Calculated properties

Task: estimate the rev-vdW-DF2 result for ZrP₂O₆F₂ (P3̄m1).
Answer: E_form -2.85 eV atom⁻¹

Task: estimate the PBEsol result for neutral V_{Nb} (site 2 of 2) in Nb₃Ca₂O₈ (C2/m) (26-atom cell, from the pure elements) (remark: doubtful: a missing or small moment may come from starting with too little spin, or none).
Answer: formation energy 0.47 eV

Q: What does r2SCAN+SOC give for neutral Ta_{Si} in CoTa₄Si (I422) (24-atom cell)?
A: The electronic DOS in a window of about ±0.4 eV centered on the Fermi energy is 0.769 states/eV per atom.

Q: What does PBEsol+DMFT give for MgMnPt2 (P4/mmm) (remark: not the ground state)?
A: The largest lasting magnetic moment of any d shell in the paramagnetic regime is 3.917 Bohr magnetons and the maximum instantaneous local moment of a d shell is 4.012 Bohr magnetons.

Task: estimate the HSE06 result for a (110) slab of AgNaC₂ (P4/mmm) (10.5 Å film).
Answer: calculated band gap Eg 2.77 eV

Task: estimate the r2SCAN+D3(BJ) result for an isolated sheet of TiAsS₄ (P2/m) (2 layers).
Answer: electronic DOS in a window of about ±0.2 eV centered on the Fermi energy 0.340 states/eV per atom

Q: What does HSE06@PBE give for the (010) surface of In2AlSb3 (Imm2) (13.6 Å film)?
A: The electron affinity is 3.55 eV.

Q: What does AM05 give for Cr_{Nb} in Cu₃Nb₂Si (P6₃/mmc) (1 in 12)?
A: The electronic DOS in a window of about ±0.4 eV centered on the Fermi energy is 0.864 states/eV per atom, the DOS spin polarization near EF is -7.78 %, the total spin moment ms of the cell is 2.518 Bohr magnetons and the maximum site-projected spin moment is 2.860 Bohr magnetons.

Q: What does LDA give for the (100) surface of W2Mo8Cr (C2/m) (22.9 Å film)?
A: The electronic DOS in a window of about ±0.2 eV centered on the Fermi energy is 0.728 states/eV per atom.

Q: What does r2SCAN-L give for SrPdPO5 (C2/c) (remark: doubtful: a missing or small moment may come from starting with too little spin, or none)?
A: The electronic DOS in a window of about ±0.4 eV centered on the Fermi energy is 0.498 states/eV per atom.

Q: What does HSE06 give for a (010) slab of SnAu₃La₃Mg₂ (Amm2) (6.5 Å film)?
A: The calculated band gap Eg is 0.00 eV.

Task: estimate the r2SCAN result for Al₂Cu₂Co (R3m).
Answer: a 2.684 Å and c-axis length 30.88 Å